Calculations on a neutral H interstitial in TaSiC2 in R3m (28-atom cell, from the pure elements) with LAK (remark: doubtful: it includes the strain energy of another functional's geometry) yield a formation energy E_f of 0.2 eV.
Calculations on a neutral W-on-Se antisite (site 2 of 4) in NbW3Se8 in P-6m2 (36-atom cell, from the pure elements) with r²SCAN+rVV10 yield a formation energy E_f of 5.9 eV.
Calculations on a neutral Ni vacancy in RuNi in R-3m (32-atom cell, Ni-rich) with GGA-PBE (remark: doubtful: it includes the strain energy of another functional's geometry) yield a formation energy E_f of 1.7 eV.
Calculations on a neutral Mg vacancy (site 2 of 3) in Mg5ZnS6 in Cmmm (24-atom cell, from the pure elements) with SevenNet-0 (machine-learned potential) yield a formation energy E_f of 4.6 eV.